Calculated properties

compound & space group & system & method & remark & hole mass (harmonic mean over directions) [m_e] \\
\hline
Tl$_{3}$SbAs$_{2}$Te$_{6}$ & #12 & - & rSCAN & doubtful & 0.185 \\
AuCs$_{5}$As$_{2}$ & #166 & - & r²SCAN+SOC & - & 0.811 \\
Au$_{2}$BrI & #101 & freestanding sheet, 4-layer slab & TASK & - & 0.468 \\
α-MgCl2 & R-3m & sheet, 1 layer & DFT-LDA & - & 0.929 \\